1. TaLiN₂ in #141, treated as non-magnetic: r²SCAN V/N 10.0 Å3/atom